tetragonal CaLaAlO4 in I4mm, no. 107, (110) facet by band alignment in G0W0 (on r2SCAN's bands) (remark: about 1.3 eV less on a face of like energy) -> limiting margin for splitting neutral water by G0W0 at the most stable face 2.06 eV
orthorhombic Bi2TeO6 in Cmce, no. 64, (131) facet by band alignment in G0W0 (on r2SCAN's bands) (remark: about 1.6 eV more on a face of like energy; the crystal distorts in a learned potential) -> limiting margin for splitting neutral water by G0W0 at the most stable face -0.62 eV